## EuFrS4Si (P212121, #19)
r²SCAN+rVV10 results
sizes of spin moments (with spin-orbit coupling, Eu): 6.30 μB
net spin moment (with spin-orbit coupling): 5.98 μB per formula unit

## Sr2MgAg3 (Fmmm)
DFT (r2SCAN) results
colour CIELAB (L*): 88
colour CIELAB (a*): -2
colour CIELAB (b*): 4
colour CIELAB (C*): 4